Computed values

When the gas-phase dissociation Hdmae → (CH3)2NCHCH2OH + H (parent molecule: 2-dimethylaminoethanol) is calculated with r2SCAN-D4//ωB97X-D3(BJ) (remark: not checked against measurements), the bond dissociation energy at 0 K is 3.65 eV.

We ran PBE0-D3(BJ)//ωB97X-D3(BJ) on cleavage of the ScCl3–H2O bond in gas-phase ScCl3(OH2) (remark: not checked against measurements) and found that its bond dissociation energy at 0 K is 1.20 eV.

We ran PBE0-D3(BJ)//ωB97X-D3(BJ) on cleavage of the PCl–H bond in gas-phase PHCl (remark: not checked against measurements) and found that its bond dissociation energy at 0 K is 2.96 eV.

We ran PBE0-D3(BJ)//ωB97X-D3(BJ) on the gas-phase dissociation Y(vinyl)Cl2 → Y(vinyl)Cl + Cl (remark: not checked against measurements) and found that its bond dissociation energy at 0 K is 5.30 eV.

We ran CCSD(T)//ωB97X-D3(BJ) on the gas-phase dissociation In(OMe)2 → In(OMe) + OCH3 (remark: not checked against measurements) and found that its bond dissociation energy at 0 K is 1.12 eV.

We ran PBE0-D3(BJ)//ωB97X-D3(BJ) on the splitting of BiF(g) into atomic bismuth and atomic fluorine (remark: not checked against measurements) and found that its bond dissociation energy at 0 K is 3.86 eV.

We ran ωB97M-V//ωB97X-D3(BJ) on the gas-phase dissociation ZrCp(NMe2) → Zr(NMe2) + Cp (remark: not checked against measurements; a ground state's spin is unsure) and found that its bond dissociation energy at 0 K is 4.37 eV.

When the gas-phase dissociation PdBr2 → PdBr + Br is calculated with PBE0-D3(BJ)//ωB97X-D3(BJ) (remark: not checked against measurements), the bond dissociation energy at 0 K is 1.85 eV.

We ran PBE0-D3(BJ)//ωB97X-D3(BJ) on the gas-phase dissociation Se(NMe2) → Se + NMe2 (remark: not checked against measurements) and found that its bond dissociation energy at 0 K is 2.52 eV.

We ran ωB97M-V//ωB97X-D3(BJ) on the gas-phase dissociation Hf(NMe2)(OH) → Hf(OH) + NMe2 (remark: not checked against measurements) and found that its bond dissociation energy at 0 K is 3.85 eV.

We ran CCSD(T)//ωB97X-D3(BJ) on the gas-phase dissociation SiMe2Br2 → SiMe2Br + Br (remark: not checked against measurements) and found that its bond dissociation energy at 0 K is 4.13 eV.

We ran B2GP-PLYP-D3(BJ)//ωB97X-D3(BJ) on the gas-phase dissociation LaO → La + O (remark: not checked against measurements; includes a large, rough spin-orbit shift; spin-contaminated; an atom's spin-orbit lowering may be too small) and found that its bond dissociation energy at 0 K is 7.85 eV.

We ran B2GP-PLYP-D3(BJ)//ωB97X-D3(BJ) on the gas-phase dissociation Mo(C4H6) → Mo + 1,3-C4H6 (ligand: butadiene) (remark: not checked against measurements; a ground state's spin is unsure) and found that its bond dissociation energy at 0 K is 1.42 eV.

We ran ωB97M-V//ωB97X-D3(BJ) on cleavage of the MoClBr–Br bond in gas-phase MoClBr2 (remark: not checked against measurements) and found that its bond dissociation energy at 0 K is 3.21 eV.

When the gas-phase dissociation Si(NMe2)(OH) → Si(NMe2) + OH is calculated with ωB97M-V//ωB97X-D3(BJ) (remark: not checked against measurements), the bond dissociation energy at 0 K is 5.21 eV.

When the gas-phase dissociation SiHFI → SiFI + H is calculated with CCSD(T)//ωB97X-D3(BJ) (remark: not checked against measurements), the bond dissociation energy at 0 K is 1.94 eV.